First-principles data

indium titanium oxide (InTiO3) [P-31m] was studied in DFT (r2SCAN), where its calculated density equals 4.49 g/cc, its energy relative to competing phases equals 19 meV atom⁻¹ and its cohesive energy equals 5.72 eV per atom. intermetallic CsCd2 [Cmcm] was studied in DFT (r2SCAN), where its calculated density equals 5.56 g/cc, its energy relative to competing phases equals 28 meV atom⁻¹, its cohesive energy equals 1.00 eV per atom and its density of states at the Fermi level equals 0.58 per eV per atom.